| crystal | space group | theory | DOS within ~0.4 eV of EF [states/eV per atom] |
|---|---|---|---|
| ZrHf3S5Te3 | #156 | rev-vdW-DF2 | 0.230 |